We ran r2SCAN+rVV10 on BaAsS3 [P21/c, no. 14] and found that its volumetric mass density is 3.77 g/cm³, its formation energy ΔE_cp relative to the most competing phases is 6 meV atom⁻¹ and its cohesive energy of the solid is 4.08 eV per atom. We ran r2SCAN+rVV10 on RbGeI3 (rubidium germanium triiodide) [Cc, no. 9] and found that its volumetric mass density is 4.57 g/cm³, its formation energy ΔE_cp relative to the most competing phases is 14 meV atom⁻¹ and its cohesive energy of the solid is 2.73 eV per atom. When Al2Mg2LiB10 [P6/mmm, no. 191] is calculated with r²SCAN, the volumetric mass density is 2.69 g/cm³, the formation energy ΔE_cp relative to the most competing phases is 31 meV atom⁻¹, the cohesive energy of the solid is 5.11 eV per atom and the total DOS at the Fermi energy is 0.15 per eV per atom. When CuNb3TiGe [C2, no. 5] is calculated with r²SCAN, the volumetric mass density is 7.86 g/cm³, the formation energy ΔE_cp relative to the most competing phases is 36 meV atom⁻¹, the cohesive energy of the solid is 5.57 eV per atom and the total DOS at the Fermi energy is 0.64 per eV per atom. When TiOF2 [Cc] is calculated with r2SCAN+rVV10, the volumetric mass density is 3.33 g/cm³ and the cohesive energy of the solid is 5.89 eV per atom. Experimentally, TiOF2 (cubic, Pm-3m) has a density of 3.09 g/cm³ (X-ray diffraction). We ran r²SCAN on LiSi2As3 [Cmc21] and found that its volumetric mass density is 3.68 g/cm³, its formation energy ΔE_cp relative to the most competing phases is 28 meV atom⁻¹ and its cohesive energy of the solid is 3.52 eV per atom. We ran r²SCAN on antiperovskite GaNi3N and found that its volumetric mass density is 8.22 g/cm³, its formation energy ΔE_cp relative to the most competing phases is 97 meV atom⁻¹, its cohesive energy of the solid is 4.48 eV per atom and its total DOS at the Fermi energy is 0.31 per eV per atom. When Be5Zr [P6/mmm, no. 191] is calculated with r2SCAN+rVV10, the volumetric mass density is 3.64 g/cm³, the formation energy ΔE_cp relative to the most competing phases is -24 meV atom⁻¹, the cohesive energy of the solid is 4.50 eV per atom and the total DOS at the Fermi energy is 0.27 per eV per atom. Measurements on it find a density of 3.598 g/cm³ (X-ray density). When PtTe2 [P21/c] is calculated with r2SCAN+D4, the volumetric mass density is 9.99 g/cm³, the formation energy ΔE_cp relative to the most competing phases is 167 meV atom⁻¹ and the total DOS at the Fermi energy is 0.42 per eV per atom. As measured, PtTe2 (moncheite, P-3m1) has a density of 10.16 g/cm³. When In3NbS2 [P-6m2] is calculated with rev-vdW-DF2, the volumetric mass density is 6.06 g/cm³, the formation energy ΔE_cp relative to the most competing phases is 13 meV atom⁻¹ and the total DOS at the Fermi energy is 0.42 per eV per atom. When BaSi5 [P6/mmm] is calculated with GGA-PBEsol, the volumetric mass density is 4.04 g/cm³ and the total DOS at the Fermi energy is 0.28 per eV per atom. We ran r²SCAN on BaGe (barium monogermanide) [Cmcm, no. 63] and found that its volumetric mass density is 5.27 g/cm³, its formation energy ΔE_cp relative to the most competing phases is -30 meV atom⁻¹, its cohesive energy of the solid is 3.68 eV per atom and its total DOS at the Fermi energy is 0.23 per eV per atom. We ran r2SCAN+rVV10 on KNa2H3 [C2/m] and found that its volumetric mass density is 1.48 g/cm³, its formation energy ΔE_cp relative to the most competing phases is 34 meV atom⁻¹ and its cohesive energy of the solid is 1.97 eV per atom. When Be2CaSb2 [P-3m1, no. 164] is calculated with r2SCAN+rVV10, the volumetric mass density is 4.57 g/cm³ and the cohesive energy of the solid is 3.51 eV per atom. When CdCu2SrCl6 [P312, no. 149] is calculated with r2SCAN+D3, the volumetric mass density is 3.63 g/cm³ and the formation energy ΔE_cp relative to the most competing phases is 56 meV atom⁻¹. We ran r²SCAN on Ag3Cs3P2 [R-3m, no. 166] and found that its volumetric mass density is 5.11 g/cm³, its formation energy ΔE_cp relative to the most competing phases is -54 meV atom⁻¹ and its cohesive energy of the solid is 2.59 eV per atom. When WPbBa2O6 [R-3, no. 148] is calculated with r²SCAN, the volumetric mass density is 7.83 g/cm³, the formation energy ΔE_cp relative to the most competing phases is 63 meV atom⁻¹ and the cohesive energy of the solid is 5.74 eV per atom. When AuNa2Sb [R3m, no. 160] is calculated with r2SCAN+rVV10, the volumetric mass density is 6.36 g/cm³, the formation energy ΔE_cp relative to the most competing phases is 47 meV atom⁻¹, the cohesive energy of the solid is 2.68 eV per atom and the total DOS at the Fermi energy is 0.02 per eV per atom. We ran r2SCAN+rVV10 on SnKCsClF3 [P21/m, no. 11] and found that its volumetric mass density is 3.85 g/cm³, its formation energy ΔE_cp relative to the most competing phases is 63 meV atom⁻¹ and its cohesive energy of the solid is 3.87 eV per atom. When SbCl3 [P63/mmc] is calculated with r2SCAN+rVV10, the volumetric mass density is 3.01 g/cm³, the formation energy ΔE_cp relative to the most competing phases is 186 meV atom⁻¹ and the cohesive energy of the solid is 2.60 eV per atom. Experimentally, SbCl3 (Pnma) has a cohesive energy of 2.61 eV per atom (heats of formation). Experimentally, SbCl3 (orthorhombic, Pnma) has a density of 3.14 g/cm³ (298 K). We ran r²SCAN on cubic caesium perchlorate [F-43m, no. 216] and found that its volumetric mass density is 3.14 g/cm³, its formation energy ΔE_cp relative to the most competing phases is 32 meV atom⁻¹ and its cohesive energy of the solid is 2.96 eV per atom. Measurements on CsClO4 (orthorhombic, Pnma) find a density of 3.327 g/cm³ (277 K). We ran r²SCAN on Zr3Ni16Ru4P6 [R3m] and found that its volumetric mass density is 8.41 g/cm³, its cohesive energy of the solid is 5.33 eV per atom and its total DOS at the Fermi energy is 0.423 per eV per atom. When RbLiO [Pnma] is calculated with r2SCAN+U, the volumetric mass density is 3.56 g/cm³ and the formation energy ΔE_cp relative to the most competing phases is 0 meV atom⁻¹. When ScPS4 (scandium thiophosphate) [P-1, no. 2] is calculated with r2SCAN+D4, the volumetric mass density is 2.56 g/cm³ and the formation energy ΔE_cp relative to the most competing phases is -48 meV atom⁻¹.